When the S-C pair (S$_{O}$–C$_{O}$) in m-hafnium oxide (charge -1, spin 1/2, on the O site with 4 Hf at a mean 2.20 Å and the O site with 3 Hf at a mean 2.08 Å, about C1 symmetry, nucleus: Hf with 5 O at 2.04 to 2.35 Å, 1 C at 2.17 Å and 1 S at 2.54 Å, 2.17 Å from the atom with the most spin) is calculated with DFT-HSE06 (remark: this charge is never the stable one), the integrated spin magnetization in the atom's Voronoi volume is 0.021 electrons, the PAW-sphere p spin population of the atom is 0.001 electrons and the d-orbital spin population in the atom's PAW sphere is 0.019 electrons.